Q: What does RPBE//rev-vdW-DF2 give for SiH2Cl2 adsorbed on the (110) facet of Mo3Si with Si as the terminating layer (remark: the same calculation in rev-vdW-DF2 missed its lab check; some starts fell apart, so it may be short-lived)?
A: The adsorption energy (negative if bound) is -0.77 eV and the formation energy (against HCl(g), SiH4(g) and H2(g)) is -2.19 eV.

Task: estimate the RPBE-D3//r²SCAN+rVV10 result for CoCp2 adsorbed on a free monolayer of MoS2, with one top S in 16 missing (molecular adsorbate, areal density 0.72 nm⁻²) (remark: not checked against measurements; the gap nearly closes, so it's sensitive to the cell and method).
Answer: adsorption energy (negative if bound) -1.19 eV

Q: What does r²SCAN+rVV10 give for Mo(110) with adsorbed HfF4 and no other surface species or termination layer (molecular adsorbate, areal density 0.89 nm⁻²) (remark: this method missed its lab check)?
A: The adsorption energy (negative if bound) is -2.01 eV.

Task: estimate the optB88-vdW//rev-vdW-DF2 result for Al(CH3CH(CH2)CH3)2F* on CoAl(110) with mixed Al/Co termination (remark: the same calculation in rev-vdW-DF2 missed its lab check; some starts fell apart, so it may be short-lived).
Answer: adsorption energy (negative if bound) -2.10 eV and formation energy (against Al(s), CH4(g), HF(g) and H2(g)) 1.44 eV

Q: What does rev-vdW-DF2 give for NH3(ads) on Ni(111) (remark: this method missed its lab check)?
A: The adsorption energy (negative if bound) is -0.98 eV.

Q: What does rev-vdW-DF2 give for WBr5 adsorbed on Si-terminated tetragonal WSi2(112) (remark: this method missed its lab check)?
A: The adsorption energy (negative if bound) is -3.42 eV and the formation energy (against W(s), HBr(g) and H2(g)) is -4.33 eV.

Task: estimate the HSE06-D3//r²SCAN+rVV10 result for the NH3/β-Ga2O3(010) adsorption system, bare surface (molecular adsorbate, areal density 0.73 nm⁻²) (remark: the surface is metastable, as it has a lower form).
Answer: adsorption energy (negative if bound) -1.96 eV

Task: estimate the RPBE//rev-vdW-DF2 result for the Ni(PF3)4 adsorbate on the NiAl(110) slab with mixed Al–Ni termination and a pre-existing adlayer of 4.9 Al(CH3) units per nm² (periodic surface cell of 1.64 square nanometres) (remark: the same calculation in rev-vdW-DF2 missed its lab check on clean surfaces).
Answer: adsorption energy (negative if bound) 0.56 eV and change in adsorption energy from the clean surface (positive if weaker) 0.38 eV

Task: estimate the r²SCAN+rVV10 result for α-quartz SiO2(0001) (9.7 geminal silanols per nm²) with adsorbed RuO4 (molecular adsorbate, areal density 0.70 nm⁻²) (remark: this method missed its lab check).
Answer: adsorption energy (negative if bound) -0.40 eV

Task: estimate the RPBE//rev-vdW-DF2 result for RuH2(PF3)4 adsorbed on Ru/Si-terminated CsCl-type RuSi(110) (remark: the same calculation in rev-vdW-DF2 missed its lab check).
Answer: adsorption energy (negative if bound) 0.96 eV and formation energy (against Ru(s), HF(g), PH3(g) and H2(g)) -4.77 eV

Task: estimate the r²SCAN+rVV10 result for the MoCl5 adsorption complex on O-terminated TiN(111), with the O overlayer continuing the N sublattice at 1 ML and one third of its atoms bonded to H (molecular adsorbate, areal density 1.08 nm⁻²) (remark: not checked against measurements; an idealized termination; a bond of the surface opens).
Answer: adsorption energy (negative if bound) -2.29 eV

Q: What does r²SCAN+rVV10 give for aniline adsorbed on fluorinated bixbyite In2O3(111), with 3.4 bridging F per nm² (molecular adsorbate, areal density 0.56 nm⁻²) (remark: not checked against measurements)?
A: The adsorption energy (negative if bound) is -2.04 eV.

Q: What does r²SCAN+rVV10//rev-vdW-DF2 give for CFCOH adsorbed on Cu(111) (remark: the same calculation in rev-vdW-DF2 missed its lab check)?
A: The adsorption energy (negative if bound) is -3.20 eV and the formation energy (against H2O(g), CH4(g), HF(g) and H2(g)) is 4.56 eV.

Q: What does rev-vdW-DF2 give for AlH(CH3)F adsorbed on Al-terminated γ-TiAl(110) (remark: this method missed its lab check)?
A: The adsorption energy (negative if bound) is -1.86 eV and the formation energy (against Al(s), CH4(g), HF(g) and H2(g)) is -2.14 eV.

Task: estimate the r²SCAN+rVV10 result for SiH2I2 on H-covered Ru(0001) (θ_H = 1 ML, fcc hollows) (molecular adsorbate, areal density 0.99 nm⁻²) (remark: not checked against measurements).
Answer: adsorption energy (negative if bound) -0.52 eV

Q: What does vdW-DF2 give for CF3 adsorbed on the clean RuAl(110) surface (molecular adsorbate, areal density 1.00 nm⁻²) (remark: the same calculation in r2SCAN+rVV10 missed its lab check; at best metastable, as a reacted form is lower in r2SCAN+rVV10)?
A: The adsorption energy (negative if bound) is -2.07 eV.

Q: What does r²SCAN+rVV10 give for S adatom on H-terminated Si(100)-(2×1) (one H per dimer atom) (coverage of 0.85 nm⁻²) (remark: not checked against measurements; a bond of the surface opens)?
A: The adsorption energy (negative if bound) is -4.49 eV.

Task: estimate the HSE06-D3//r²SCAN+rVV10 result for TMA on Ge(111) terminated by one H per top-layer Ge atom (molecular adsorbate, areal density 0.80 nm⁻²) (remark: not checked against measurements; counts from the monomer, though the vapour can be largely dimers).
Answer: adsorption energy (negative if bound) -0.60 eV

Q: What does RPBE-D3//r²SCAN+rVV10 give for OH adsorption on fluorinated rutile-phase TiO2(110) (5.2 F_t and 5.2 F_br per nm²) (molecular adsorbate, areal density 0.87 nm⁻²) (remark: not checked against measurements; a self-trapped state could be lower; the gap nearly closes, so it's sensitive to the cell and method; depends on the slab's thickness; the surface is metastable, as it has a lower form; a bond of the surface opens)?
A: The adsorption energy (negative if bound) is -1.66 eV.

Q: What does rev-vdW-DF2//r²SCAN+rVV10 give for vinyltrimethylsilane adsorbed on hydroxylated α-Al2O3(0001), with 15.3 bridging OH per nm² (molecular adsorbate, areal density 0.73 nm⁻²) (remark: not checked against measurements)?
A: The adsorption energy (negative if bound) is -0.51 eV.

Task: estimate the ωB97M-V//r²SCAN+rVV10 result for SiPh(OMe)3 adsorbed on amorphous HfO2 with 6.7 OH per nm² (molecular adsorbate, areal density 0.42 nm⁻²) (remark: not checked against measurements; one small patch, and a learned potential made the glass).
Answer: adsorption energy (negative if bound) -1.72 eV

Task: estimate the r²SCAN+rVV10//rev-vdW-DF2 result for SiH3Cl adsorbed on the (110) facet of Mo5Si3 with Si as the terminating layer (remark: the same calculation in rev-vdW-DF2 missed its lab check).
Answer: adsorption energy (negative if bound) -1.43 eV and formation energy (against SiH4(g), HCl(g) and H2(g)) -2.22 eV

Q: What does rev-vdW-DF2 give for Ir(111) with adsorbed CO and no other surface species or termination layer (molecular adsorbate, areal density 0.98 nm⁻²) (remark: the same calculation in r2SCAN+rVV10 missed its lab check)?
A: The adsorption energy (negative if bound) is -2.08 eV.

Task: estimate the optB88-vdW//rev-vdW-DF2 result for atomic Cl adsorbed on Rh(111) precovered with 4.0 Cl per nm² (1.01 nm² cell) (remark: the same calculation in rev-vdW-DF2 missed its lab check on clean surfaces).
Answer: adsorption energy (negative if bound) -3.20 eV and change in adsorption energy from the clean surface (positive if weaker) 0.32 eV

Task: estimate the optB88-vdW//rev-vdW-DF2 result for cyclo[CH2CH2CH2CHCH] adsorbed on Sc/Si-terminated ScSi(010) (axes c < a < b) (remark: the same calculation in rev-vdW-DF2 missed its lab check; the program warned about an electronic state).
Answer: adsorption energy (negative if bound) -0.95 eV and formation energy (against CH4(g) and H2(g)) 3.86 eV

Task: estimate the optB88-vdW//rev-vdW-DF2 result for SiCl3N(CH3)2 on Ni-terminated δ-Ni2Si(100), indexed with b < a < c (remark: the same calculation in rev-vdW-DF2 missed its lab check).
Answer: adsorption energy (negative if bound) -1.50 eV and formation energy (against CH4(g), NH3(g), SiH4(g), HCl(g) and H2(g)) -2.72 eV

Task: estimate the RPA+rSE@PBEsol//r²SCAN+rVV10 result for AlCl3 adsorbed on bare C(100)-(2×1), symmetric-dimer reconstruction (molecular adsorbate, areal density 0.99 nm⁻²) (remark: not checked against measurements; partly dissociated, with a bond stretched by over 18%; counts from the monomer, though the vapour can be largely dimers).
Answer: adsorption energy (negative if bound) -2.08 eV

Task: estimate the RPBE-D3//r²SCAN+rVV10 result for SnCl4 adsorbed on the hydroxylated monoclinic ZrO2 (-111) surface (4.5 bridging OH/nm²) (molecular adsorbate, areal density 0.75 nm⁻²) (remark: not checked against measurements; a bond of the surface opens).
Answer: adsorption energy (negative if bound) -2.01 eV

Q: What does ωB97M-V//r²SCAN+rVV10 give for Ti(OiPr)4 adsorbed on amorphous Si3N4 with 4.3 NH2 and 4.3 NH per nm² (coverage 0.43 per nm², intact) (remark: not checked against measurements; partly dissociated, with a bond stretched by over 18%; one small patch, and a learned potential made the glass; the surface is metastable, as it has a lower form; a bond of the surface opens)?
A: The adsorption energy (negative if bound) is -1.84 eV.

Q: What does RPBE-D3//r²SCAN+rVV10 give for AsH3 adsorbate on hydroxylated rutile SnO2(110) with surface densities of 4.7 nm⁻² terminal OH and 4.7 nm⁻² bridging OH (molecular adsorbate, areal density 0.78 nm⁻²) (remark: not checked against measurements; depends on the slab's thickness)?
A: The adsorption energy (negative if bound) is -0.25 eV.

Q: What does r²SCAN+rVV10//rev-vdW-DF2 give for CpH adsorbed on Si-terminated NbSi2(10-12) (remark: the same calculation in rev-vdW-DF2 missed its lab check)?
A: The adsorption energy (negative if bound) is -1.61 eV and the formation energy (against CH4(g) and H2(g)) is 5.16 eV.

Q: What does r²SCAN+rVV10//rev-vdW-DF2 give for CH3OH adsorbed on the (10-12) facet of TaSi2 with Si as the terminating layer (remark: the same calculation in rev-vdW-DF2 missed its lab check)?
A: The adsorption energy (negative if bound) is -0.68 eV and the formation energy (against CH4(g), H2O(g) and H2(g)) is 0.60 eV.